DFT-HSE06 run on Lu2NiZn (space group Amm2) finished: calculated Eg = 0.0 eV
PET-OMat-S (machine-learned potential) run on Na2 P1 Se4 Tl1 (space group I-42m), at a pressure of 2 GPa (remark: without LO-TO splitting) finished: ω_max(Γ) = 412 1/cm
SevenNet-0 (machine-learned potential) run on N1 Pd1 Sc1 Ti2 (space group I4/mcm) finished: volume = 15 A^3/atom
DFT-HSE06 run on Ag1 Pt4 (space group I4/m), fixed Pt₄Cu cell finished: average DOS within approximately ±0.2 eV of the Fermi level = 0.660 states/eV per atom